Computed values

We ran ωB97X-D3(BJ) on the homogeneous gas-phase conversion of TaBr$_{5}$ to Ta(N(CH$_{3}$)$_{2}$)Br$_{4}$ by ligand exchange with Al(N(CH$_{3}$)$_{2}$)3 releasing Al(N(CH$_{3}$)$_{2}$)2Br and found that its R_Ta–Br (reacting bond in reactant 1) is 2.46 Å, its Ta–Br Mayer bond order in the first reactant (reacting bond) is 1.15, its atomic charge of Ta in the first reactant from Hirshfeld population analysis is 0.48 e, its separation between the Al and N atoms of the second reactant's reacting bond is 1.78 Å, its Mayer bond order of the reacting Al-N bond in the second reactant is 1.11 and its net atomic charge of Al in the second reactant from Hirshfeld analysis is 0.58 e.
We ran ωB97X-D3(BJ) on the pre-reactive complex for the protonolysis reaction Ta(NH$_{2}$)$_{3}$Br$_{2}$ + NH$_{3}$ → Ta(NH$_{2}$)$_{4}$Br + HBr in the gas phase (S = 0) and found that its tantalum–bromine distance for the bond that the reaction cleaves is 2.59 Å, its Mayer bond order of the reaction's scissile Ta–Br bond is 0.85, its hydrogen–nitrogen distance for the bond that the reaction cleaves is 1.02 Å, its Mayer bond order of the reaction's scissile H–N bond is 0.96, its Ta–N distance (bond formed in the reaction) is 2.36 Å and its MBO of the Ta–N bond that forms in the reaction is 0.41.
When the TS of the ligand exchange TaBr$_{5}$(g) + SiH$_{2}$I$_{2}$(g) → TaBr$_{4}$I(g) + SiH$_{2}$BrI(g) (S = 0 pathway) is calculated with ωB97X-D3(BJ), the breaking tantalum–bromine bond distance is 2.69 Å, the Ta-Br Mayer bond order (breaking bond) is 0.58, the breaking silicon–iodine bond distance is 2.72 Å, the Si-I Mayer bond order (breaking bond) is 0.64, the length of the forming Ta–I bond is 2.81 Å and the Ta–I Mayer bond order (forming bond) is 0.76.
When the gas-phase protolysis TaBr3Cl2 + HCl → TaBr2Cl3 + HBr is calculated with ωB97X-D3(BJ), the R_Ta–Br (reacting bond in reactant 1) is 2.41 Å, the Ta–Br Mayer bond order in the first reactant (reacting bond) is 1.22, the atomic charge of Ta in the first reactant from Hirshfeld population analysis is 0.52 e, the separation between the H and Cl atoms of the second reactant's reacting bond is 1.28 Å and the Mayer bond order of the reacting H-Cl bond in the second reactant is 0.99.